Simulation summary

According to r2SCAN+rVV10, a Mo(100)/PdGe(101) stack has an ideal work of separation (W$_{sep}$) of 3.85 J/m2, a shortest distance across the interface of 2.48 Å and a contact potential difference Φ(Mo) − Φ(PdGe) of -0.854 eV. According to r2SCAN+rVV10, a K$_{2}$O(111)/Ca$_{4}$P$_{2}$O(101) stack has an ideal work of separation (W$_{sep}$) of 0.916 J/m2, a shortest distance across the interface of 2.20 Å and an interface dipole potential step ΔV of -1.95 eV. At the r2SCAN+rVV10 level, Cmcm ScSi(001) on Fm-3m Co2MnSi(211) shows an ideal work of separation (W$_{sep}$) of 3.24 J/m2, a shortest distance across the interface of 2.24 Å and a contact potential difference Φ(ScSi) − Φ(Co$_{2}$MnSi) of -0.604 eV. According to r2SCAN+rVV10, a cubic C(100)/CdCN$_{2}$(01$\bar{1}$2) stack has an ideal work of separation (W$_{sep}$) of 2.26 J/m2, a shortest distance across the interface of 1.28 Å and an interface dipole potential step ΔV of 0.270 eV. At the r2SCAN+rVV10 level, a SrF$_{2}$(111)/RuGa$_{2}$(001) stack shows an ideal work of separation (W$_{sep}$) of 0.438 J/m2, a shortest distance across the interface of 2.54 Å and an interface dipole potential step ΔV of -0.899 eV. At the r2SCAN+rVV10 level, a GaF$_{3}$(10$\bar{1}$4)/ZnAl$_{2}$S$_{4}$(110) stack shows an ideal work of separation (W$_{sep}$) of 1.13 J/m2, a shortest distance across the interface of 1.75 Å and an interface dipole potential step ΔV of 1.39 eV. At the r2SCAN+rVV10 level, an YTaO$_{4}$(001)/Nb$_{2}$O$_{5}$(100) stack shows an ideal work of separation (W$_{sep}$) of 2.42 J/m2, a shortest distance across the interface of 2.02 Å and an interface dipole potential step ΔV of -0.211 eV. At the r2SCAN+rVV10 level, Pm-3m BaMoO3(100) on Immm Nb3B4(001) shows an ideal work of separation (W$_{sep}$) of 3.39 J/m2, a shortest distance across the interface of 2.06 Å and a contact potential difference Φ(BaMoO$_{3}$) − Φ(Nb$_{3}$B$_{4}$) of -0.753 eV. According to r2SCAN+rVV10, a monoclinic MoTe$_{2}$(001)/AlF$_{3}$(11$\bar{2}$0) stack (remark: this method failed a lab check: work of separation) has an ideal work of separation (W$_{sep}$) of 0.183 J/m2. At the r2SCAN+rVV10 level, a TiSi$_{2}$(001) (Fddd)/CaO(100) stack (remark: this method failed a lab check: work of separation) shows an ideal work of separation (W$_{sep}$) of 0.911 J/m2. At the r2SCAN+rVV10 level, a KH(100)/Sr$_{2}$TiO$_{4}$(001) stack shows an ideal work of separation (W$_{sep}$) of 0.884 J/m2, a shortest distance across the interface of 2.59 Å and an interface dipole potential step ΔV of -0.573 eV. At the r2SCAN+rVV10 level, a KZnF$_{3}$(100)/BaHfN$_{2}$(001) stack, fit 2 shows an ideal work of separation (W$_{sep}$) of 1.41 J/m2, a shortest distance across the interface of 1.88 Å and an interface dipole potential step ΔV of 2.18 eV. At the r2SCAN+rVV10 level, a TbMg(100)/Cu(100) stack shows an ideal work of separation (W$_{sep}$) of 2.73 J/m2, a shortest distance across the interface of 2.60 Å and a contact potential difference Φ(TbMg) − Φ(Cu) of -1.66 eV. At the r2SCAN+rVV10 level, a CuAl(11$\bar{2}$)/P$_{2}$O$_{5}$(100) stack (remark: this method failed a lab check: work of separation) shows an ideal work of separation (W$_{sep}$) of 0.219 J/m2. According to r2SCAN+rVV10, P63mc AlN(10-10) on Cmce KO(110) has an ideal work of separation (W$_{sep}$) of 1.68 J/m2, a shortest distance across the interface of 1.84 Å and an interface dipole potential step ΔV of 2.70 eV. At the r2SCAN+rVV10 level, Pm-3m SrTiO3(110) on Pnnm RuSb2(110) shows an ideal work of separation (W$_{sep}$) of 0.590 J/m2, a shortest distance across the interface of 2.08 Å and an interface dipole potential step ΔV of -0.522 eV. At the r2SCAN+rVV10 level, Pnma NiGe(001) on Fm-3m ZrO2(110) (remark: this method failed a lab check: work of separation) shows an ideal work of separation (W$_{sep}$) of 1.55 J/m2. At the r2SCAN+rVV10 level, an InSe(0001) (P6$_{3}$/mmc)/BaTe$_{3}$(100) stack shows an ideal work of separation (W$_{sep}$) of 0.165 J/m2, a shortest distance across the interface of 3.43 Å and an interface dipole potential step ΔV of -0.00185 eV. At the r2SCAN+rVV10 level, a W$_{2}$C(111)/monoclinic ZrO$_{2}$(111) stack (remark: this method failed a lab check: work of separation) shows an ideal work of separation (W$_{sep}$) of 2.59 J/m2. According to r2SCAN+rVV10, a Co$_{2}$FeAl(110)/orthorhombic CaSnO$_{3}$(100) stack, fit 3 (remark: this method failed a lab check: work of separation) has an ideal work of separation (W$_{sep}$) of 2.24 J/m2. At the r2SCAN+rVV10 level, Immm CsS(011) on Pnma YScO3(001) shows an ideal work of separation (W$_{sep}$) of 0.558 J/m2, a shortest distance across the interface of 2.62 Å and an interface dipole potential step ΔV of -2.36 eV. At the r2SCAN+rVV10 level, a hexagonal Si$_{3}$N$_{4}$(11$\bar{2}$0)/BaO(100) stack, fit 2 shows an ideal work of separation (W$_{sep}$) of 2.90 J/m2, a shortest distance across the interface of 1.63 Å and an interface dipole potential step ΔV of 2.35 eV. According to r2SCAN+rVV10, a CsF(110)/RbO(001) stack has an ideal work of separation (W$_{sep}$) of 0.522 J/m2, a shortest distance across the interface of 2.82 Å and an interface dipole potential step ΔV of 0.508 eV. At the r2SCAN+rVV10 level, a MgCl$_{2}$(0001)/hexagonal MoS$_{2}$(0001) stack, fit 2 shows an ideal work of separation (W$_{sep}$) of 0.223 J/m2, a shortest distance across the interface of 3.43 Å and an interface dipole potential step ΔV of -0.0422 eV. At the r2SCAN+rVV10 level, a LiCl(100)/SrF$_{2}$(111) stack shows an ideal work of separation (W$_{sep}$) of 0.503 J/m2, a shortest distance across the interface of 1.89 Å and an interface dipole potential step ΔV of 0.914 eV. At the r2SCAN+rVV10 level, Pb(001) on Ta2C(0001) (anti-CdI2 structure) shows a separation work of 2.49 J/m2, a min(W$_{sep}$, 2γ_metal) of 0.933 J/m2, an equilibrium wetting angle θ$_{eq}$ of 0 degrees and a film–substrate separation of 2.47 Å. According to r2SCAN+rVV10, Fm-3m CaO(100) on P212121 BaSiO3(001) has an ideal work of separation (W$_{sep}$) of 0.567 J/m2, a shortest distance across the interface of 2.42 Å and an interface dipole potential step ΔV of 0.544 eV. According to r2SCAN+rVV10, a NaBr(110)/Sr$_{2}$PdO$_{3}$(001) stack, fit 2 has an ideal work of separation (W$_{sep}$) of 0.411 J/m2, a shortest distance across the interface of 2.35 Å and an interface dipole potential step ΔV of 0.891 eV. According to r2SCAN+rVV10, a Zn$_{2}$PN$_{3}$(100)/ZnSiN$_{2}$(010) stack has an ideal work of separation (W$_{sep}$) of 3.71 J/m2, a shortest distance across the interface of 1.84 Å and an interface dipole potential step ΔV of -1.47 eV. According to r2SCAN+rVV10, a NaBiO$_{3}$(0001)/NaCl(100) stack has an ideal work of separation (W$_{sep}$) of 0.266 J/m2, a shortest distance across the interface of 2.58 Å and an interface dipole potential step ΔV of -1.13 eV. At the r2SCAN+rVV10 level, orthorhombic perovskite-type SrSnO$_{3}$(001) with a Sn(100) overlayer (remark: this method failed a lab check: a work of adhesion's change between two substrates) shows a separation work of 1.08 J/m2, a min(W$_{sep}$, 2γ_metal) of 1.08 J/m2 and an equilibrium wetting angle θ$_{eq}$ of 34.9 degrees. At the r2SCAN+rVV10 level, an Al(111)/YbHg(110) stack shows an ideal work of separation (W$_{sep}$) of 1.75 J/m2, a shortest distance across the interface of 2.72 Å and a contact potential difference Φ(Al) − Φ(YbHg) of 0.687 eV.